At the r2SCAN+rVV10 level, monoclinic RuNF2 in Cc shows an energy of formation of -1.2 eV per atom.
According to r2SCAN+rVV10, SbAs in R-3m has an energy of formation of 0.0 eV per atom.
At the r2SCAN level, Zr3CoZn in P4mm shows an energy of formation of -0.2 eV per atom.
According to r2SCAN+rVV10, cubic yttrium zinc selenide Y2ZnSe4 in Fd-3m has an energy of formation of -1.8 eV per atom.
According to r2SCAN, monoclinic strontium molybdenum oxide SrMo2O4 in P2_1/m has an energy of formation of -2.2 eV per atom.
At the r2SCAN level, monoclinic yttrium gallium oxide YGa3O6 in P2_1/c shows an energy of formation of -2.5 eV per atom.
According to r2SCAN, tetragonal Co-Pd-Zn compound Co2PdZn2 in P4/nmm has an energy of formation of -0.2 eV per atom.
At the r2SCAN level, rhombohedral ordered ScTe0.5Se0.5 in R3m shows an energy of formation of -1.6 eV per atom.